First-principles data

HSE06 hybrid DFT gives a Sb$_{\mathrm{N}}$ center in wurtzite gallium mononitride (charge +2, spin 1, about C1 symmetry, nucleus: Ga with 3 N at 1.89 to 1.90 Å and 1 Sb at 2.51 Å, 2.51 Å from the atom with the most spin) (remark: the ground state is unsure; the isotropic part lacks core polarization) a principal ⁶⁹Ga hyperfine value (smallest in size) of -21.6 MHz, a principal ⁶⁹Ga hyperfine value (middle in size) of -79.3 MHz and a principal ⁶⁹Ga hyperfine value (largest in size) of -79.3 MHz.